Computed values

| crystal | system | functional | remark | net Bader charge of the reacting N atom at the TS [e] | net Bader charge of the reacting H atom at the TS [e] | net Bader charge of the reacting Ru atom at the TS [e] | net Bader charge of the reacting C atom at the TS [e] |
|---|---|---|---|---|---|---|---|
| a-Si3N4 with an areal density of 4.3 per nm² for NH2 and 4.3 per nm² for NH | reaction N-H* + Ru(dmpd)2 → N-Ru(dmpd)* + Hdmpd (Ru(dmpd)2 = bis(2,4-dimethylpentadienyl)ruthenium) at a full inhibitor layer of acetylacetone (enol) (bound by Hacac + NH2* → C5H7O2* + NH3; 3.4 per nm²), less one molecule per cell,, 1.16 nm² cell | r²SCAN+rVV10 | one patch of a glass that a learned potential made; the slab has a lower form | -1.73 | 0.22 | 0.83 | -0.18 |